Simulation summary

Pt in place of one Ru atom 3.0 Å below the Ru(10-10) surface | rev-vdW-DF2 (remark: this method missed its lab check on pure metals) | formation energy of substitutional Pt on the Ru site (referenced to the elemental solids) 0.13 eV | ΔE_seg (this site minus the equivalent site at 4.6 Å depth) 0.19 eV
Si/Ti-terminated C54-TiSi₂(131) with one Si atom 2.8 Å below the surface replaced by P, lattice constants ordered a < b < c | RPBE on rescaled rev-vdW-DF2 geometries (remark: the same calculation in rev-vdW-DF2 missed its lab check on pure metals) | substitution energy E_sub with PH₃ gas minus 3/2 H₂ as the P reservoir and solid Si as the Si reservoir -0.24 eV | ΔE_seg (this site minus the equivalent site at 4.6 Å depth) 0.01 eV
one palladium atom incorporated on the scandium sublattice of Al₃Sc at 4.9 Å below the Al/Sc-terminated (111) face | r2SCAN+rVV10 on rescaled rev-vdW-DF2 geometries (remark: the same calculation in rev-vdW-DF2 missed its lab check on pure metals) | formation energy of substitutional Pd on the Sc site (referenced to the elemental solids) 1.43 eV
Ge-substituted tetragonal MoSi₂(110) (one Mo site, 0.1 Å below the Mo/Si-terminated surface) | BEEF-vdW on rescaled rev-vdW-DF2 geometries (remark: the same calculation in rev-vdW-DF2 missed its lab check on pure metals) | formation energy of substitutional Ge on the Mo site (referenced to the elemental solids) 1.69 eV | ΔE_seg (this site minus the equivalent site at 4.6 Å depth) -3.39 eV
single Pd_Al defect in the first atomic layer of NiAl(110) (Al/Ni termination) | RPBE on rescaled rev-vdW-DF2 geometries (remark: the same calculation in rev-vdW-DF2 missed its lab check on pure metals) | formation energy of substitutional Pd on the Al site (referenced to the elemental solids) 0.74 eV | ΔE_seg (this site minus the equivalent site at 4.2 Å depth) -0.03 eV
Ti substituting for one Si atom in the top layer of the Ni/Si-terminated NiSi(010) surface, indices refer to a cell with b < a < c | RPBE on rescaled rev-vdW-DF2 geometries (remark: the same calculation in rev-vdW-DF2 missed its lab check on pure metals) | formation energy of substitutional Ti on the Si site (referenced to the elemental solids) 0.18 eV | ΔE_seg (this site minus the equivalent site at 5.0 Å depth) -0.55 eV
one copper atom incorporated on the iridium sublattice of IrSi at 0.8 Å below the silicon-terminated (011) face, indices refer to a cell with b < a < c | r2SCAN+rVV10 on rescaled rev-vdW-DF2 geometries (remark: the same calculation in rev-vdW-DF2 missed its lab check on pure metals) | formation energy of substitutional Cu on the Ir site (referenced to the elemental solids) 0.57 eV | ΔE_seg (this site minus the equivalent site at 3.5 Å depth) -0.21 eV
Ag in place of one Co atom 3.8 Å below the Si-terminated CoSi2(111) surface | r2SCAN+rVV10 on rescaled rev-vdW-DF2 geometries (remark: the same calculation in rev-vdW-DF2 missed its lab check on pure metals; the thin clean slab is slightly more stable with its upper planes slid) | Ag-for-Co substitutional energy E_subst (reference states: pure solid Ag, pure ferromagnetic solid Co) 2.81 eV
one aluminum atom incorporated on the titanium sublattice of Ti₅Si₃ at 3.8 Å below the Si/Ti-terminated (0001) face | rev-vdW-DF2 (remark: this method missed its lab check on pure metals; not fully relaxed) | formation energy of substitutional Al on the Ti site (referenced to the elemental solids) 1.05 eV
one ruthenium atom incorporated on the niobium sublattice of NbSi₂ at 3.3 Å below the silicon-terminated (101̄2) face | r2SCAN+rVV10 on rescaled rev-vdW-DF2 geometries (remark: the same calculation in rev-vdW-DF2 missed its lab check on pure metals) | formation energy of substitutional Ru on the Nb site (referenced to the elemental solids) 0.52 eV | ΔE_seg (this site minus the equivalent site at 4.1 Å depth) -0.26 eV
stepped Ir(211) with one Ir atom at a depth of 4.6 Å replaced by Mn | rev-vdW-DF2 (remark: this method missed its lab check on pure metals) | substitution energy E_sub (references: gas-phase Mn atom, bulk solid Ir) -4.44 eV
substitutional Ge at a site 5.2 Å below the Rh(110) surface | RPBE on rescaled rev-vdW-DF2 geometries (remark: the same calculation in rev-vdW-DF2 missed its lab check on pure metals) | formation energy of substitutional Ge on the Rh site (referenced to the elemental solids) -0.75 eV
substitutional Cl at a site 4.6 Å below the Mo(100) surface | BEEF-vdW on rescaled rev-vdW-DF2 geometries (remark: the same calculation in rev-vdW-DF2 missed its lab check on pure metals) | E_sub (Cl from HCl(g) − ½H₂(g), Mo to Mo(s)) 4.38 eV
one copper atom incorporated on the silicon sublattice of ScSi at 5.4 Å below the scandium-terminated (010) face, axes c < a < b | r2SCAN+rVV10 on rescaled rev-vdW-DF2 geometries (remark: the same calculation in rev-vdW-DF2 missed its lab check on pure metals; run without spin, though it may be magnetic) | formation energy of substitutional Cu on the Si site (referenced to the elemental solids) 1.27 eV
W_Al defect in the topmost plane of the Al-terminated (100) surface of RuAl | RPBE on rescaled rev-vdW-DF2 geometries (remark: the same calculation in rev-vdW-DF2 missed its lab check on pure metals) | formation energy of substitutional W on the Al site (referenced to the elemental solids) 2.28 eV | ΔE_seg (this site minus the equivalent site at 5.8 Å depth) 1.99 eV
substitutional molybdenum on an titanium site in a-Ti₃₈B₂₅N₃₇, mean of the per-site values | PBEsol on r2SCAN geometries (remark: not checked against measurements; a learned potential made the glass) | substitution energy with bulk Mo and bulk Ti as reference states 2.02 eV
As_W in WSi₂(112) (tetragonal, Si-terminated, site depth 3.1 Å), As shifts off the site during geometry optimization | RPBE on rescaled rev-vdW-DF2 geometries (remark: the same calculation in rev-vdW-DF2 missed its lab check on pure metals; metastable, as a structure with a displaced host atom lies lower) | substitution energy E_sub with AsH₃ gas minus 3/2 H₂ as the As reservoir and solid W as the W reservoir 3.20 eV | ΔE_seg (this site minus the equivalent site at 5.1 Å depth) -0.69 eV
bromine incorporated at one Si lattice site 5.3 Å beneath the ZrSi₂(021) surface (Si-terminated), axes c < a < b | RPBE on rescaled rev-vdW-DF2 geometries (remark: the same calculation in rev-vdW-DF2 missed its lab check on pure metals) | E_sub (Br from HBr(g) − ½H₂(g), Si to Si(s)) 2.31 eV
S in place of one Ta atom 1.2 Å below the Si-terminated TaSi2(10-12) surface, S relaxes off the site | RPBE on rescaled rev-vdW-DF2 geometries (remark: the same calculation in rev-vdW-DF2 missed its lab check on pure metals; metastable, as the impurity lies lower away from the site) | ΔE for host + H₂S(g) → host with S replacing one Ta + H₂(g) + Ta(s) 1.81 eV | ΔE_seg (this site minus the equivalent site at 4.2 Å depth) -2.63 eV
substitutional gold on an nickel site in a-Ni₅₀Zr₅₀, mean of the per-site values | RPBE on r2SCAN geometries (remark: not checked against measurements; a learned potential made the glass; only 2 sites gave a value) | substitution energy with bulk Au and bulk Ni as reference states 0.01 eV
Sb substituting for one Ti atom in the first layer of the Ti(0001) surface | BEEF-vdW on rescaled rev-vdW-DF2 geometries (remark: the same calculation in rev-vdW-DF2 missed its lab check on pure metals; magnetic, but relaxed without spin) | substitution energy E_sub with SbH₃ gas minus 3/2 H₂ as the Sb reservoir and solid Ti as the Ti reservoir -4.15 eV
one gallium atom incorporated on the platinum sublattice of PtSi at 1.0 Å below the silicon-terminated (011) face, lattice parameters b < a < c, Ga moves off the lattice site on relaxation | RPBE on rescaled rev-vdW-DF2 geometries (remark: the same calculation in rev-vdW-DF2 missed its lab check on pure metals) | substitution energy E_sub with GaH₃ gas minus 3/2 H₂ as the Ga reservoir and solid Pt as the Pt reservoir 0.30 eV | ΔE_seg (this site minus the equivalent site at 4.0 Å depth) -1.08 eV
substitutional P at a site 2.2 Å below the W(110) surface | r2SCAN+rVV10 on rescaled rev-vdW-DF2 geometries (remark: the same calculation in rev-vdW-DF2 missed its lab check on pure metals) | substitution energy E_sub with PH₃ gas minus 3/2 H₂ as the P reservoir and solid W as the W reservoir 1.52 eV | ΔE_seg (this site minus the equivalent site at 4.4 Å depth) 0.17 eV
substitutional Al at a site 2.1 Å below the Cu(111) surface | BEEF-vdW on rescaled rev-vdW-DF2 geometries (remark: the same calculation in rev-vdW-DF2 missed its lab check on pure metals) | formation energy of substitutional Al on the Cu site (referenced to the elemental solids) -0.61 eV | ΔE_seg (this site minus the equivalent site at 4.1 Å depth) 0.07 eV
one magnesium atom incorporated on the silicon sublattice of CoSi at 4.4 Å below the Co/Si-terminated (100) face | RPBE on rescaled rev-vdW-DF2 geometries (remark: the same calculation in rev-vdW-DF2 missed its lab check on pure metals; the clean slab may be magnetic) | formation energy of substitutional Mg on the Si site (referenced to the elemental solids) 1.39 eV
substitutional Ag at a site 2.3 Å below the Pd(111) surface | r2SCAN+rVV10 on rescaled rev-vdW-DF2 geometries (remark: the same calculation in rev-vdW-DF2 missed its lab check on pure metals) | formation energy of substitutional Ag on the Pd site (referenced to the elemental solids) -0.13 eV | ΔE_seg (this site minus the equivalent site at 4.5 Å depth) -0.06 eV
O in place of one Si atom 3.5 Å below the Ni-terminated δ-Ni2Si(100) surface, axes b < a < c | RPBE on rescaled rev-vdW-DF2 geometries (remark: the same calculation in rev-vdW-DF2 missed its lab check on pure metals; the clean slab may be magnetic) | ΔE for host + H₂O(g) → host with O replacing one Si + H₂(g) + Si(s) 4.24 eV